## ordered Ba₀.₅Sr₀.₅Te₀.₅S₀.₅ in R3m
r2SCAN+rVV10 and r2SCAN results
strongest Raman line: 147 cm-1
strongest Raman line percent of area: 57
strongest Raman line efficiency: 130 ×10⁻⁹ per cm per sr
total Raman efficiency: 230 ×10⁻⁹ per cm per sr
mean electronic permittivity: 5.01

## defect chalcopyrite HgIn₂Te₄ in I-4
r2SCAN+rVV10 and r2SCAN results
strongest Raman line: 99 cm-1
strongest Raman line percent of area: 63
strongest Raman line efficiency: 24000 ×10⁻⁹ per cm per sr
total Raman efficiency: 38000 ×10⁻⁹ per cm per sr
mean electronic permittivity: 9.71
measured: HgIn2Te4 (defect stannite, I-42m): electronic permittivity 8.53 (single crystal, along c, 300 K, infrared reflectivity)

## aluminum thiophosphate in I222
r2SCAN+rVV10 and r2SCAN results
strongest Raman line: 427 cm-1
strongest Raman line percent of area: 53
strongest Raman line efficiency: 860 ×10⁻⁹ per cm per sr
total Raman efficiency: 1600 ×10⁻⁹ per cm per sr
mean electronic permittivity: 4.00

## ordered Mg₀.₂₅Cd₀.₂₅Zn₀.₅O in I-42m
DFT-r2SCAN results
strongest Raman line: 487 cm-1
strongest Raman line percent of area: 39
strongest Raman line efficiency: 98 ×10⁻⁹ per cm per sr
total Raman efficiency: 250 ×10⁻⁹ per cm per sr
mean electronic permittivity: 4.20

## CaZr4(PO4)6 in R-3
DFT-r2SCAN results
strongest Raman line: 1012 cm-1
strongest Raman line percent of area: 11
strongest Raman line efficiency: 37 ×10⁻⁹ per cm per sr
total Raman efficiency: 320 ×10⁻⁹ per cm per sr
mean electronic permittivity: 2.87

## C15 NbCr₂ in Fd-3m
DFT-r2SCAN results
strongest Raman line: 198 cm-1

## TlVO2(SO4)·3H2O in P21
DFT-r2SCAN results
strongest Raman line: 878 cm-1
strongest Raman line percent of area: 12
strongest Raman line efficiency: 150 ×10⁻⁹ per cm per sr
total Raman efficiency: 1200 ×10⁻⁹ per cm per sr
mean electronic permittivity: 3.00

## ordered Ba₀.₂Sr₀.₈Te in I4/mmm
r2SCAN+rVV10 and r2SCAN results
strongest Raman line: 77 cm-1
strongest Raman line percent of area: 33
strongest Raman line efficiency: 4.6 ×10⁻⁹ per cm per sr
total Raman efficiency: 14 ×10⁻⁹ per cm per sr
mean electronic permittivity: 5.38

## Pb4TiO6 in Cc
DFT-r2SCAN results
strongest Raman line: 112 cm-1
strongest Raman line percent of area: 16
strongest Raman line efficiency: 400 ×10⁻⁹ per cm per sr
total Raman efficiency: 2400 ×10⁻⁹ per cm per sr
mean electronic permittivity: 5.09

## ordered BaZr₀.₅Ti₀.₅O₃ in Fm-3m
DFT-r2SCAN results
strongest Raman line: 779 cm-1
strongest Raman line percent of area: 39
strongest Raman line efficiency: 13 ×10⁻⁹ per cm per sr
total Raman efficiency: 32 ×10⁻⁹ per cm per sr
mean electronic permittivity: 5.13

## YSiO in R-3m
DFT-r2SCAN results
strongest Raman line: 228 cm-1
strongest Raman line percent of area: 33
strongest Raman line efficiency: 580 ×10⁻⁹ per cm per sr
total Raman efficiency: 1700 ×10⁻⁹ per cm per sr
mean electronic permittivity: 9.02

## Sr-åkermanite (Sr2MgSi2O7) in P-421m
DFT-r2SCAN results
strongest Raman line: 901 cm-1
strongest Raman line percent of area: 31
strongest Raman line efficiency: 23 ×10⁻⁹ per cm per sr
total Raman efficiency: 72 ×10⁻⁹ per cm per sr
mean electronic permittivity: 2.71

## Cu₃NbSe₃S in R3m
DFT-r2SCAN results
strongest Raman line: 265 cm-1
strongest Raman line percent of area: 43
strongest Raman line efficiency: 2400 ×10⁻⁹ per cm per sr
total Raman efficiency: 5500 ×10⁻⁹ per cm per sr
mean electronic permittivity: 6.76

## LaI in P63/mmc
r2SCAN+rVV10 results
strongest Raman line: 79 cm-1

## β-tellurium trioxide
DFT-r2SCAN results
strongest Raman line: 334 cm-1
strongest Raman line percent of area: 96
strongest Raman line efficiency: 1200 ×10⁻⁹ per cm per sr
total Raman efficiency: 1300 ×10⁻⁹ per cm per sr
mean electronic permittivity: 4.54

## ordered Ga₀.₂Al₀.₈P in Imm2
DFT-r2SCAN results
strongest Raman line: 436 cm-1
strongest Raman line percent of area: 12
strongest Raman line efficiency: 54 ×10⁻⁹ per cm per sr
total Raman efficiency: 440 ×10⁻⁹ per cm per sr
mean electronic permittivity: 7.70

## magnesium zinc molybdenum nitride (MgZn₂MoN₄) in I-42m
DFT-r2SCAN results
strongest Raman line: 860 cm-1
strongest Raman line percent of area: 73
strongest Raman line efficiency: 1800 ×10⁻⁹ per cm per sr
total Raman efficiency: 2500 ×10⁻⁹ per cm per sr
mean electronic permittivity: 6.45

## bismuth zinc palladium oxide (Bi₂ZnPdO₆) in R3
DFT-r2SCAN results
strongest Raman line: 612 cm-1
strongest Raman line percent of area: 39
strongest Raman line efficiency: 9800 ×10⁻⁹ per cm per sr
total Raman efficiency: 25000 ×10⁻⁹ per cm per sr
mean electronic permittivity: 8.45

## Zn₃SeS₂ in Cc
DFT-r2SCAN results
strongest Raman line: 179 cm-1
strongest Raman line percent of area: 42
strongest Raman line efficiency: 38 ×10⁻⁹ per cm per sr
total Raman efficiency: 92 ×10⁻⁹ per cm per sr
mean electronic permittivity: 5.76

## ScPt₂In intermetallic in Fm-3m
DFT-r2SCAN results
strongest Raman line: 60 cm-1

## alpha-platinum dioxide in P6₃mc
r2SCAN+rVV10 and r2SCAN results
strongest Raman line: 525 cm-1
strongest Raman line percent of area: 62
strongest Raman line efficiency: 1500 ×10⁻⁹ per cm per sr
total Raman efficiency: 2500 ×10⁻⁹ per cm per sr
mean electronic permittivity: 7.60

## ordered Mg₀.₅Hg₀.₅Se in Pmn2₁
r2SCAN+rVV10 and r2SCAN results
strongest Raman line: 64 cm-1
strongest Raman line percent of area: 44
strongest Raman line efficiency: 1100 ×10⁻⁹ per cm per sr
total Raman efficiency: 2500 ×10⁻⁹ per cm per sr
mean electronic permittivity: 6.72

## barium metaphosphate in P2₁2₁2₁
DFT-r2SCAN results
strongest Raman line: 1157 cm-1
strongest Raman line percent of area: 23
strongest Raman line efficiency: 48 ×10⁻⁹ per cm per sr
total Raman efficiency: 200 ×10⁻⁹ per cm per sr
mean electronic permittivity: 2.66

## Sc₂P₃N₇ in P-42₁m
DFT-r2SCAN results
strongest Raman line: 189 cm-1
strongest Raman line percent of area: 25
strongest Raman line efficiency: 150 ×10⁻⁹ per cm per sr
total Raman efficiency: 600 ×10⁻⁹ per cm per sr
mean electronic permittivity: 5.48

## lithium metagermanate in Cmc2₁
DFT-r2SCAN results
strongest Raman line: 810 cm-1
strongest Raman line percent of area: 31
strongest Raman line efficiency: 65 ×10⁻⁹ per cm per sr
total Raman efficiency: 210 ×10⁻⁹ per cm per sr
mean electronic permittivity: 2.86

## Ba₃Bi₂TeO₉ in P-3c1
DFT-r2SCAN results
strongest Raman line: 657 cm-1
strongest Raman line percent of area: 53
strongest Raman line efficiency: 2100 ×10⁻⁹ per cm per sr
total Raman efficiency: 4000 ×10⁻⁹ per cm per sr
mean electronic permittivity: 5.01

## lanthanum yttrium oxide (La₃YO₆) in R-3
DFT-r2SCAN results
strongest Raman line: 284 cm-1
strongest Raman line percent of area: 28
strongest Raman line efficiency: 150 ×10⁻⁹ per cm per sr
total Raman efficiency: 550 ×10⁻⁹ per cm per sr
mean electronic permittivity: 3.95

## ordered Mg₀.₅Hg₀.₅S in P-4m2
DFT-r2SCAN results
strongest Raman line: 53 cm-1
strongest Raman line percent of area: 85
strongest Raman line efficiency: 3000 ×10⁻⁹ per cm per sr
total Raman efficiency: 3600 ×10⁻⁹ per cm per sr
mean electronic permittivity: 5.64

## mercury telluride in P3₂21
r2SCAN+rVV10 and r2SCAN results
strongest Raman line: 103 cm-1
strongest Raman line percent of area: 65
strongest Raman line efficiency: 91000 ×10⁻⁹ per cm per sr
total Raman efficiency: 140000 ×10⁻⁹ per cm per sr
mean electronic permittivity: 14.58
measured: HgTe (F-43m): electronic permittivity 15.1

## NaP₄N₇ in C2/c
DFT-r2SCAN results
strongest Raman line: 501 cm-1
strongest Raman line percent of area: 20
strongest Raman line efficiency: 70 ×10⁻⁹ per cm per sr
total Raman efficiency: 350 ×10⁻⁹ per cm per sr
mean electronic permittivity: 3.94

## ScAsO₃ in R3m
DFT-r2SCAN results
strongest Raman line: 566 cm-1
strongest Raman line percent of area: 22
strongest Raman line efficiency: 110 ×10⁻⁹ per cm per sr
total Raman efficiency: 500 ×10⁻⁹ per cm per sr
mean electronic permittivity: 3.75

## neodymium magnesium tin oxide (Nd₂MgSnO₆) in P2₁/c
DFT-r2SCAN results
strongest Raman line: 652 cm-1
strongest Raman line percent of area: 23
strongest Raman line efficiency: 87 ×10⁻⁹ per cm per sr
total Raman efficiency: 370 ×10⁻⁹ per cm per sr
mean electronic permittivity: 4.11